Formula & Space group & Method & Formation energy [eV atom⁻¹] \\
\hline
orthorhombic ordered Hf$_{2.5}$Ti$_{0.5}$Co$_{2}$Li$_{3}$ & Amm2 & DFT-r2SCAN & 0.02 \\